First-principles data

r²SCAN+rVV10 predicts that SiCl4 adsorbed on AlN(10-10), with one F on each top Al and one H on each top N (coverage 1.08 per nm², intact) has a shortest adsorbate-surface Cl(ads)···H(surf) contact (non-bonded) of 2.77 Å and a largest change in Si–Cl bond distance upon adsorption of -0.011 Å.
r²SCAN+rVV10 predicts that SiCl$_{4}$ adsorbed on a β-Si$_{3}$N$_{4}$(0001) surface terminated with 6.0 OH nm⁻² and 6.0 NH nm⁻² (adsorbed without dissociation, 0.67/nm²) (remark: the surface is metastable, as it has a lower form) has a shortest adsorbate-surface Cl(ads)···H(surf) contact (non-bonded) of 2.87 Å and a largest change in Si–Cl bond distance upon adsorption of 0.003 Å.
r²SCAN+rVV10 gives BCl3 adsorbed on 4H-SiC(0001), with one H on each top Si atom (coverage 1.02 per nm², intact) a shortest adsorbate-surface Cl(ads)···H(surf) contact (non-bonded) of 3.20 Å and a largest change in B–Cl bond distance upon adsorption of 0.001 Å.
r²SCAN+rVV10 predicts that SiHCl$_{3}$ adsorbed on α-cristobalite SiO$_{2}$(101) with 2.4 –OSi(CH3)3 and 2.4 –OH per nm² (adsorbed without dissociation, 0.61/nm²) (remark: one of several forms of this termination) has a shortest adsorbate-surface Cl(ads)···H(surf) contact (non-bonded) of 2.94 Å, a largest change in Si–Cl bond distance upon adsorption of 0.004 Å and a largest change in Si–H bond distance upon adsorption of -0.002 Å.
r²SCAN+rVV10 gives SiCl4 adsorbed on Si(110), with one H on each top Si atom (coverage 0.80 per nm², intact) a shortest adsorbate-surface Cl(ads)···H(surf) contact (non-bonded) of 3.12 Å and a largest change in Si–Cl bond distance upon adsorption of 0.001 Å.
r²SCAN+rVV10 gives SiMe3Cl adsorbed on GaN(0001), with NH2 on three in four of the top Ga atoms and NH3 on the rest (adsorbed without dissociation, 0.95/nm²) (remark: the slab has an unscreened polarization field) a shortest adsorbate-surface Cl(ads)···H(surf) contact (non-bonded) of 2.83 Å and a largest change in Si–Cl bond distance upon adsorption of 0.016 Å.
r²SCAN+rVV10 predicts that SiCl$_{4}$ adsorbate on θ-TaN(0001) with 100% NH occupancy of the next N layer sites (adsorbed without dissociation, 1.12/nm²) (remark: an idealized termination) has a shortest adsorbate-surface Cl(ads)···H(surf) contact (non-bonded) of 2.76 Å and a largest change in Si–Cl bond distance upon adsorption of 0.001 Å.